Calculated properties

| Crystal | Symmetry | System | Functional | Result |
|---|---|---|---|---|
| Ni7Cd | Fm-3m, #225 | - | TM | cell volume per atom 11.4 Å3/atom |
| BaYMn4P4 | P4/mmm | at 6 GPa | r2SCAN | total magnetic moment per atom 0.77 μB per atom |
| NbPt3S8 | P-3m1, #164 | +1.2% (0001) biaxial strain | LDA | N(E) within ~0.4 eV of E_F 0.232 states/eV per atom |
| NaLuRhSb | P-42m, #111 | - | r2SCAN | density ρ 8.472 g/cm3; average distance from each atom to its closest neighbor 2.915 angstrom; unit-cell parameter a 6.197 angstrom; cell length c 8.630 angstrom |